Formula  Space group  Case  Method  Result  lab value
1T-nickel ditelluride  P$\bar{3}$m1  -  GGA-PBE  electronic DOS in a window of about ±0.4 eV centered on the Fermi energy 0.531 states/eV per atom  -
Co$_2$GeNi$_2$Si$_3$  Pm  -  PW91  calculated bandgap energy 0.00 eV  -
NbS$_2$TaTe$_2$  P3m1  -  rVV10  calculated bandgap energy 0.00 eV  -
VWSi2C4  P3m1  1 + 1 superlattice  vdW-DF-cx  electronic DOS in a window of about ±0.4 eV centered on the Fermi energy 0.470 states/eV per atom  -
rock-salt cadmium oxide  -  -  GGA-PBEsol  calculated bandgap energy 0.00 eV  optical gap 2.3 eV (direct)
InAlSbAs  P3m1  2 + 2 superlattice  PBEsol+D3  electronic DOS in a window of about ±0.4 eV centered on the Fermi energy 0.045 states/eV per atom  -
Co$_3$GeSi  P$\bar{6}$m2  1 + 1 superlattice  PET-OMat-S (machine-learned potential)  stiffness matrix element C44 38.87 GPa; maximum zone-centre vibrational frequency of the computational cell 347.8 cm^-1; ν (Hill average) 0.355; v$_L$ (polycrystal) 5.837 km s⁻¹; speed of sound (shear waves, polycrystal) 2.768 km s⁻¹; Debye temperature from elastic constants 399.2 K  -
InSSeTa  Pmm2  1 + 1 superlattice  MACE-MPA-0 (machine-learned potential)  formation enthalpy -0.77 eV atom⁻¹  -